Computed values

With rev-vdW-DF2, we obtain for one F atom in Rh(111) (substitutional site, top surface layer) (F does not stay on-site when relaxed) a signed vertical distance of F above the clean slab's top atoms of 1.45 Å, an off-center displacement of F of 2.24 Å, a distance from the fluorine atom to its nearest rhodium neighbor of 2.11 Å, a q_Bader(F) of -0.60 e and a maximum host-atom displacement of 0.05 Å. With rev-vdW-DF2, we obtain for F substituting for one Al atom in the top layer of Al/Rh-terminated RhAl(110) (F does not stay on-site when relaxed) (remark: metastable, as the impurity lies over 1 eV lower away from the site) a signed vertical distance of F above the clean slab's top atoms of 1.26 Å, an off-center displacement of F of 1.84 Å, a distance from the fluorine atom to its nearest rhodium neighbor of 2.18 Å, a q_Bader(F) of -0.65 e and a maximum host-atom displacement of 0.16 Å. Calculations on the Ru(10-10) slab with a single F-for-Ru substitution at 3.0 Å depth with rev-vdW-DF2 yield a signed vertical distance of F above the clean slab's top atoms of -3.37 Å, an off-center displacement of F of 0.67 Å, a distance from the fluorine atom to its nearest ruthenium neighbor of 2.20 Å, a q_Bader(F) of -0.68 e and a maximum host-atom displacement of 0.08 Å. Calculations on the activated complex for fluorine diffusion into the silicon-terminated (10-12) face of TaSi2 (F at 1.0 at./nm², between its strongest binding sites on the surface and within 2.15 Å below it) with rev-vdW-DF2 yield a signed vertical distance of F above the clean slab's top atoms of -1.40 Å, a distance from the fluorine atom to its nearest silicon neighbor of 1.75 Å, a distance from the fluorine atom to its nearest tantalum neighbor of 2.14 Å and a q_Bader(F) of -0.93 e. With rev-vdW-DF2, we obtain for one fluorine atom incorporated on the titanium sublattice of TiSi at 0.8 Å below the Si/Ti-terminated (210) face (axes b < c < a, F relaxes off the site) (remark: metastable, as the impurity lies lower away from the site) a signed vertical distance of F above the clean slab's top atoms of 0.49 Å, an off-center displacement of F of 2.11 Å, a distance from the fluorine atom to its nearest silicon neighbor of 1.80 Å, a distance from the fluorine atom to its nearest titanium neighbor of 2.19 Å, a q_Bader(F) of -0.86 e and a maximum host-atom displacement of 0.16 Å. Calculations on F-doped stepped Mo(321) (one dopant atom on the Mo site 2.3 Å below the surface) (F does not stay on-site when relaxed) with rev-vdW-DF2 yield a signed vertical distance of F above the clean slab's top atoms of -3.14 Å, an off-center displacement of F of 0.93 Å, a distance from the fluorine atom to its nearest molybdenum neighbor of 2.20 Å, a q_Bader(F) of -0.81 e and a maximum host-atom displacement of 1.05 Å. Calculations on F-substituted tetragonal WSi2(112) (Si-terminated, one Si → F, site depth 4.4 Å) with rev-vdW-DF2 yield a signed vertical distance of F above the clean slab's top atoms of -4.13 Å, an off-center displacement of F of 0.54 Å, a distance from the fluorine atom to its nearest tungsten neighbor of 2.14 Å, a distance from the fluorine atom to its nearest silicon neighbor of 2.47 Å, a q_Bader(F) of -0.77 e and a maximum host-atom displacement of 0.23 Å. With rev-vdW-DF2, we obtain for one fluorine atom incorporated on the iridium sublattice of IrAl at 0.3 Å below the Al/Ir-terminated (110) face (F does not stay on-site when relaxed) a signed vertical distance of F above the clean slab's top atoms of 1.09 Å, an off-center displacement of F of 2.06 Å, a distance from the fluorine atom to its nearest aluminum neighbor of 1.89 Å, a q_Bader(F) of -0.95 e and a maximum host-atom displacement of 0.17 Å. Calculations on the F_W defect 3.1 Å below the W(100) surface (F does not stay on-site when relaxed) with rev-vdW-DF2 yield a signed vertical distance of F above the clean slab's top atoms of -3.10 Å, an off-center displacement of F of 1.02 Å, a distance from the fluorine atom to its nearest tungsten neighbor of 2.24 Å, a q_Bader(F) of -0.78 e and a maximum host-atom displacement of 0.09 Å. Calculations on subsurface interstitial F under the Si-terminated CoSi2(111) surface (the most weakly bound atom of an adsorbed layer of 10.1 F atoms/nm² (5 per cell), with the others left on the surface, most stable site up to 2.58 Å deep) with rev-vdW-DF2 (remark: a whole plane shifted sideways, so it may depend on the slab's size; metastable, as a structure with a displaced host atom lies lower) yield a signed vertical distance of F above the clean slab's top atoms of -2.23 Å, a distance from the fluorine atom to its nearest silicon neighbor of 1.77 Å, a distance from the fluorine atom to its nearest cobalt neighbor of 1.97 Å, a r(F···F) to the closest other F in the layer of 4.50 Å and a q_Bader(F) of -0.93 e. Calculations on atomic fluorine on Ir(111) (most favorable site, 1.7 F atoms nm⁻²) with rev-vdW-DF2 yield a signed vertical distance of F above the clean slab's top atoms of 2.03 Å, a distance from the fluorine atom to its nearest iridium neighbor of 1.96 Å and a q_Bader(F) of -0.54 e. Calculations on substitutional F at the Si site 2.6 Å below the Si/Ti-terminated Ti5Si3(0001) surface (F does not stay on-site when relaxed) with rev-vdW-DF2 yield a signed vertical distance of F above the clean slab's top atoms of -2.91 Å, an off-center displacement of F of 0.94 Å, a distance from the fluorine atom to its nearest titanium neighbor of 2.05 Å, a q_Bader(F) of -0.88 e and a maximum host-atom displacement of 0.52 Å. With rev-vdW-DF2, we obtain for one F atom in Pd(111) (substitutional site, top surface layer) (F does not stay on-site when relaxed) a signed vertical distance of F above the clean slab's top atoms of 1.38 Å, an off-center displacement of F of 2.22 Å, a distance from the fluorine atom to its nearest palladium neighbor of 2.11 Å, a q_Bader(F) of -0.58 e and a maximum host-atom displacement of 0.08 Å. With rev-vdW-DF2, we obtain for one fluorine atom incorporated on the silicon sublattice of NiSi at 5.0 Å below the Ni/Si-terminated (010) face (indices refer to a cell with b < a < c) a signed vertical distance of F above the clean slab's top atoms of -5.00 Å, an off-center displacement of F of 0.39 Å, a distance from the fluorine atom to its nearest nickel neighbor of 2.08 Å, a q_Bader(F) of -0.73 e and a maximum host-atom displacement of 0.10 Å. Calculations on one fluorine atom incorporated on the titanium sublattice of Al3Ti at 4.0 Å below the aluminum-terminated (110) face (F does not stay on-site when relaxed) with rev-vdW-DF2 yield a signed vertical distance of F above the clean slab's top atoms of -3.40 Å, an off-center displacement of F of 1.36 Å, a distance from the fluorine atom to its nearest aluminum neighbor of 1.93 Å, a q_Bader(F) of -1.04 e and a maximum host-atom displacement of 0.25 Å. With rev-vdW-DF2, we obtain for F absorbed interstitially just beneath the CoAl(110) surface with Al/Co termination (areal fluorine concentration 1.5 nm⁻², lowest-energy configuration with the atom 2.15–4.3 Å below the surface) a signed vertical distance of F above the clean slab's top atoms of -2.24 Å, a distance from the fluorine atom to its nearest cobalt neighbor of 1.88 Å, a distance from the fluorine atom to its nearest aluminum neighbor of 1.91 Å and a q_Bader(F) of -0.99 e. Calculations on substitutional F at a lattice site 4.0 Å below the ferromagnetic Co(0001) surface with rev-vdW-DF2 yield a signed vertical distance of F above the clean slab's top atoms of -3.57 Å, an off-center displacement of F of 0.52 Å, a distance from the fluorine atom to its nearest cobalt neighbor of 2.15 Å, a q_Bader(F) of -0.72 e, a change in the slab's magnetic moment of -0.5 μB and a maximum host-atom displacement of 0.07 Å. With rev-vdW-DF2, we obtain for atomic F on the Pt(111) surface (the most weakly bound atom of an adsorbed layer of 10.6 F atoms/nm² (5 per cell), with the others left on the surface, most stable site) a signed vertical distance of F above the clean slab's top atoms of 1.49 Å, a distance from the fluorine atom to its nearest platinum neighbor of 2.26 Å, a r(F···F) to the closest other F in the layer of 2.95 Å and a q_Bader(F) of -0.49 e. With rev-vdW-DF2, we obtain for substitutional F at the Al site 4.9 Å below the Al/Sc-terminated Al3Sc(111) surface (F does not stay on-site when relaxed) a signed vertical distance of F above the clean slab's top atoms of -3.88 Å, an off-center displacement of F of 1.26 Å, a distance from the fluorine atom to its nearest aluminum neighbor of 1.90 Å, a distance from the fluorine atom to its nearest scandium neighbor of 2.24 Å, a q_Bader(F) of -0.97 e and a maximum host-atom displacement of 0.21 Å. Calculations on F occupying a single Ru vacancy in CsCl-type RuSi, 0.2 Å below the mixed Ru–Si termination of the (110) surface (F does not stay on-site when relaxed) with rev-vdW-DF2 yield a signed vertical distance of F above the clean slab's top atoms of 1.19 Å, an off-center displacement of F of 2.29 Å, a distance from the fluorine atom to its nearest silicon neighbor of 1.67 Å, a q_Bader(F) of -0.85 e and a maximum host-atom displacement of 0.20 Å.